Computed values

CaRhNiSi2 (100) surface (I-4m2), 5.9 Å thick; HSE; density of states within about 0.2 eV of the Fermi level 0.405 states/eV per atom
WMoC (P-3m1); HSE; density of states within about 0.2 eV of the Fermi level 0.387 states/eV per atom
La3Ni7Cu2 (100) surface (C2/m), 8.2 Å thick; r²SCAN+rVV10; density of states within about 0.2 eV of the Fermi level 0.625 states/eV per atom
Mg3IrAu2 (P4/mmm); HSE03; density of states within about 0.2 eV of the Fermi level 0.237 states/eV per atom
Co4Pt3Ni (Immm), (010) surface, 5.6 Å film; GGA-PBEsol; density of states within about 0.2 eV of the Fermi level 1.442 states/eV per atom; spin polarisation near the Fermi level -66.01 %; largest spin moment on one atom 1.988 μB
Mn2Ag2AlS6 (010) surface (C2/m), 5.1 Å thick; HSE; density of states within about 0.2 eV of the Fermi level 0.134 states/eV per atom; spin polarisation near the Fermi level 100 %; largest spin moment on one atom 3.623 μB
TiCo4Ge6, slab model of the (100) surface, slab thickness of about 9 Å, surface indexed in the ordered cell; GGA-PBEsol; density of states within about 0.2 eV of the Fermi level 0.742 states/eV per atom; spin polarisation near the Fermi level -14.28 %; largest spin moment on one atom 0.771 μB
CaLaRh4In2 (P-6m2); r²SCAN+SOC; density of states within about 0.2 eV of the Fermi level 0.558 states/eV per atom
BeCu (Pm-3m), (110) surface, 9.4 Å film; HSE; density of states within about 0.2 eV of the Fermi level 0.220 states/eV per atom
NbVMo2 (110) surface (Fm-3m), 8.8 Å thick; GGA-PBEsol; density of states within about 0.2 eV of the Fermi level 0.973 states/eV per atom
Au12Ge (001) surface (Im-3), 11.5 Å thick; HISS (remark: doubtful); density of states within about 0.2 eV of the Fermi level 0.302 states/eV per atom
W2B (101) surface (I4/mcm), 3.6 Å thick; r²SCAN; density of states within about 0.2 eV of the Fermi level 0.680 states/eV per atom